Crystal  Space group  Theory  Remark  Formation energy [eV/atom]
RuNiSi4  R-3m  DFT (PBEsol)  -  -0.41
BaSrTiNbO$_6$  F-43m, No. 216  DFT (PBE)  doubtful: it includes the strain energy of another functional's geometry  -2.99
RbNaGeF$_6$  P3m1, No. 156  DFT (PBE)  -  -2.72
Ga$_7$As$_3$PSb$_3$  P1, No. 1  DFT (PBE)  -  -0.26
copper vanadium antimonide (Cu$_3$V$_2$Sb$_4$)  P6$_3$/mmc, No. 194  DFT (PBE)  -  -0.07
mercury vanadium oxide (Hg$_2$VO$_4$)  Fd-3m, No. 227  PBE+U  -  -1.34
Al$_3$PAsSb  Imm2, No. 44  r2SCAN+rVV10  -  -0.48
Fe-Co-Ni compound FeCoNi$_2$  Pmma, No. 51  r2SCAN meta-GGA  doubtful: it includes the strain energy of another functional's geometry  -0.09